First-principles data

* unsupported 6-cation-layer Hf0.5Zr0.5O2 (-111) slab cleaved from the monoclinic P21/c phase, Hf and Zr in alternate planes, bare, doped with 1 La for Hf and 1 F for O per 44 Å² cell, dopants in the second cation layer: one-shot HSE06 on r2SCAN+rVV10 orbitals and geometries (remark: not checked against measurements) E_sol, La from hexagonal La2O3 and HF, monoclinic HfO2 and H2O given off 0.212 eV per La
* unsupported 6-cation-layer ZrO2 (-111) slab cleaved from the monoclinic P21/c phase, no surface passivation, La incorporated on Zr sites of the second cation layer from the top, 2 per 44 Å² cell along with 1 oxygen vacancy: PBEsol on r2SCAN+rVV10 geometries (remark: not checked against measurements; includes a move of the O vacancy to the surface) solution energy (hexagonal La2O3 consumed, monoclinic ZrO2 formed) 0.432 eV per La, doping-induced shift of the dopant-side vacuum level relative to the far-side vacuum level -0.05 eV
* a free-standing (111) film of 6 cation layers cut from monoclinic (P21/c) HfO2, bare, doped with 2 La for Hf and 1 O vacancy per 49 Å² cell, dopants in the outermost cation layer: one-shot HSE06 on r2SCAN+rVV10 orbitals and geometries (remark: not checked against measurements) solution energy (hexagonal La2O3 consumed, monoclinic HfO2 formed) -0.831 eV per La